Task: estimate the r2SCAN+rVV10 result for ZrCp(NMe2)3 adsorbed on aminated monoclinic HfO2(001), with 3.8 bridging NH2 and 3.8 bridging OH per nm² (molecularly adsorbed at 0.95 per nm²) (remark: the surface is metastable, as it has a lower form).
Answer: shortest H···N hydrogen-bond distance (surface N-H donor) 2.32 Å, largest change in d(Zr–C) from the free to the adsorbed molecule -0.046 Å and largest change in d(Zr–N) from the free to the adsorbed molecule 0.027 Å

Task: estimate the r2SCAN+rVV10 result for MeOH adsorbed on α-quartz SiO2(10-10) with 7.6 vicinal silanols per nm² (molecularly adsorbed at 0.76 per nm²).
Answer: shortest H···O hydrogen-bond distance (surface O-H donor) 1.51 Å, largest change in d(O–H) from the free to the adsorbed molecule 0.017 Å, largest change in d(C–O) from the free to the adsorbed molecule 0.010 Å and largest change in d(C–H) from the free to the adsorbed molecule -0.003 Å